Calculated properties

[r²SCAN] Sn-Ga-In-O glass (cation ratio Sn:Ga:In = 46:34:20) (remark: a learned potential made the glass): total dielectric constant (electronic + ionic) = 14.8
[r2SCAN+rVV10] amorphous Sb9S51Se40 (remark: a learned potential made the glass): material density = 3.355 g/cm³, tensile modulus = 10.7 GPa, bond length (mean) = 2.294 Å, E_form = 0.0586 eV/atom
[r2SCAN with HSE06's shift] Ge–As–Se–S glass (27 at.% Ge, 26 at.% As, 35 at.% Se and 12 at.% S) (remark: a learned potential made the glass): RI at 1550 nm = 2.869
[r²SCAN] Sn-Zn-O glass (cation ratio Sn:Zn = 64:36) (remark: a learned potential made the glass): total dielectric constant (electronic + ionic) = 14.3
[r2SCAN with HSE06's shift] AlBaON glass (40.7 at.% Al, 5 at.% Ba, 31 at.% O and 23.4 at.% N) (remark: a learned potential made the glass): calculated Tauc gap = 4.31 eV, RI at 633 nm = 1.889
[r²SCAN] glassy Co–Zr–Si (78 at.% Co, 11 at.% Zr and 11 at.% Si) (remark: a learned potential made the glass): material density = 8.078 g/cm³, mean coordination number = 12.5, bond length (mean) = 2.588 Å, E_form = -0.0919 eV/atom
[r2SCAN+rVV10] tantalum aluminum zirconium silicon oxide glass (Al/(Ta+Al+Zr+Si) = 0.18, Zr/(Ta+Al+Zr+Si) = 0.18, Si/(Ta+Al+Zr+Si) = 0.05) (remark: a learned potential made the glass): material density = 6.450 g/cm³, tensile modulus = 95.5 GPa, average cation coordination number = 5.49, bond length (mean) = 1.960 Å, E_form = -3.15 eV/atom
[r2SCAN with HSE06's shift] Ge–Sb–S glass (26 at.% Ge, 38 at.% Sb and 36 at.% S) (remark: a learned potential made the glass): RI at 1550 nm = 4.237
[r²SCAN] aluminum silicon calcium oxide glass (Si/(Al+Si+Ca) = 0.23, Ca/(Al+Si+Ca) = 0.21) (remark: a learned potential made the glass): total dielectric constant (electronic + ionic) = 8.52
[r2SCAN with HSE06's shift] barium tellurium oxide glass (Ba/(Ba+Te) = 0.38) (remark: a learned potential made the glass): calculated Tauc gap = 3.84 eV, RI at 633 nm = 1.951
[r2SCAN with HSE06's shift] Ge–Se–S glass (32 at.% Ge, 32 at.% Se and 36 at.% S) (remark: a learned potential made the glass; this method failed a lab check: Tauc gap, between like materials): calculated Tauc gap = 1.88 eV
[r2SCAN with HSE06's shift] Ge–Sb–Te–Se glass (21 at.% Ge, 45 at.% Sb, 26 at.% Te and 8 at.% Se) (remark: a learned potential made the glass; this method failed a lab check: Tauc gap, between like materials): calculated Tauc gap = 0.219 eV
[r2SCAN with HSE06's shift] tin zinc germanium oxide glass (Zn/(Sn+Zn+Ge) = 0.35, Ge/(Sn+Zn+Ge) = 0.27) (remark: a learned potential made the glass): RI at 633 nm = 1.962
[r²SCAN] Si0.714B0.114N0.171:H glass (30 at.% H, mass density 2.081 g cm⁻³) (remark: a learned potential made the glass): total dielectric constant (electronic + ionic) = 11.3
[r2SCAN with HSE06's shift] As–Se glass (42 at.% As and 58 at.% Se) (remark: a learned potential made the glass): RI at 1550 nm = 2.842
[r²SCAN] HfBaAlON glass (27.1 at.% Hf, 7.6 at.% Ba, 5.2 at.% Al, 41.5 at.% O and 18.7 at.% N) (remark: a learned potential made the glass): total dielectric constant (electronic + ionic) = 17.2